Simulation summary

Within SCAN0, sodium cyanamide (Na2CN2) (C2/m) (+2% biaxial strain in the (001) plane) is found to have a calculated energy gap of 5.21 eV.
Within r²SCAN+D3(BJ), C10H6Cl2AuI4N2 (P-1) (-3% biaxial strain in the (001) plane, other dimensions held) is found to have a calculated energy gap of 0.00 eV.
C4H6O2 (P21/c) (at 3 GPa) was studied in GW (G0W0@PBE), where its calculated energy gap equals 8.18 eV.
Within HSE06, Cd2SnZnO4 (P2/m) (at 16 GPa) is found to have a calculated energy gap of 0.00 eV.